DFT results

Formula & Symmetry & System & Method & Remark & E_vac − E_VBM [eV] \\
\hline
monoclinic FePSe (001) surface & P21/c & 10.6 Å thick film & HISS & - & 5.9 \\
HfTe5 & Cm & sheet, 3 layers & r2SCAN+D3(BJ) & doubtful & 4.7 \\
monoclinic Cs2Cd2OSe2 (010) surface & C2/m & 10.8 Å thick film & LDA & - & 4.7 \\
MgSnCoF6 & P312 & (11-20) surface, 10.6 Å film & HSE06 & - & 7.1 \\
cubic RbKCl2 (110) surface & Fm-3m & 10.8 Å thick film & PBEsol+D3 & - & 5.4 \\
monoclinic Rb2Se5 (010) surface & C2/m & 17.0 Å thick film & PBEsol & - & 4.4 \\
Ga5N2P2As & Imm2 & (100) surface, 5.5 Å film & HSE06 & - & 5.1 \\
monoclinic Ga3Al2N2Sb3 (010) surface & Cm & 7.7 Å thick film & vdW-DF3-opt2 & - & 4.9 \\
rhombohedral Al2NP (11-20) surface & R3m & 6.9 Å thick film & r2SCAN & - & 5.5 \\
trigonal GaAl2P3 (10-10) surface & P31m & 11.6 Å thick film & r2SCAN+D3(BJ)-ATM & - & 5.9 \\
orthorhombic AgSnInSe3 (010) surface & Cmcm & 13.4 Å thick film & r2SCAN & - & 5.2 \\
orthorhombic InAl2NP2 (100) surface & Imm2 & 9.4 Å thick film & LDA & - & 5.7 \\
Cu2HfSe3 & P21/m & sheet, 1 layer & LDA & - & 5.0 \\
rhombohedral MgHfAs2 (11-20) surface & R3m & 3.8 Å thick film & r2SCAN & - & 5.2 \\
tetragonal CsRbH2Cl4 (100) surface & I422 & 10.7 Å thick film & r2SCAN & - & 7.2 \\
monoclinic RbCrCl3 (100) surface & C2/c & 12.0 Å thick film & r2SCAN+rVV10 & not the ground state & 3.8 \\